Simulation summary

At the HSE06 level, a defect pair of boron at a substitutional site and magnesium at a substitutional site in diamond (C) (charge 0, spin 1/2, about Cs symmetry, nucleus: C with 4 C at 1.50 to 1.56 Å, 1.5 Å from the atom with the most spin, mean of 2 alike) shows a principal ¹³C hyperfine value (smallest in size) of -10.3 MHz, a principal ¹³C hyperfine value (middle in size) of -16.6 MHz, a principal ¹³C hyperfine value (largest in size) of -18.0 MHz and a core-polarization part of the isotropic ¹³C hyperfine coupling of 0.05 MHz.